Computed values

* C5H5N9 in P-1: r²SCAN+rVV10 electron mass (at 17° from the normal to the bc plane) 1.8 m_e, electron mass (at 18° from b) 4.7 m_e, electron mass (at 15° from the normal to the ab plane) 18 m_e
* Na2SeO4 in Cmcm, orthorhombic: r²SCAN electron mass (along a) 0.52 m_e, electron mass (along b) 0.57 m_e, electron mass (along c) 0.60 m_e